Computed values

formula  space group  functional  G [GPa]  Young's modulus E [GPa]  transverse contraction ratio  crystal density [g/cc]  bulk modulus [GPa]  universal elastic anisotropy index
tetragonal SrPdCuGe2  I-4m2  r2SCAN meta-GGA  36.2  94.9  0.31  6.97  83.7  0.29
Hg3TeSe2  Cc  r2SCAN+rVV10  12.7  35.0  0.38  7.97  49.1  1.6
TiCrB4  Immm  r2SCAN meta-GGA  226  517  0.15  4.85  237  0.28
AlGaAg$_2$Sr  Imm2  r2SCAN meta-GGA  19.5  53.1  0.36  6.00  62.0  1.1
Nd$_5$Sb$_3$  P6$_3$/mcm  r2SCAN+rVV10  36.3  91.9  0.27  7.44  65.6  0.05
La2Pd3ZnGe4  P-4m2  r2SCAN meta-GGA  40.6  108  0.33  8.11  109  0.43
CuAu6Zn  P4/mmm  r2SCAN meta-GGA  20.5  58.9  0.44  16.6  152  0.63
AlTe  R-3m  r2SCAN+rVV10  15.8  39.2  0.24  4.09  22.3  1.9
Y2Pt3CuGa4  P-4m2  r2SCAN meta-GGA  24.9  70.2  0.41  10.1  129  1.2
Au$_5$GeBi  P4/mmm  r2SCAN meta-GGA  9.0  26.3  0.46  14.6  101  0.26
Ag$_3$AsF$_{12}$  P$\bar{1}$  r2SCAN meta-GGA  10.6  27.4  0.29  4.61  19.1  5.1
Ti$_7$Zr$_5$O$_{24}$  Pc  r2SCAN meta-GGA  70.1  186  0.32  5.05  161  1.3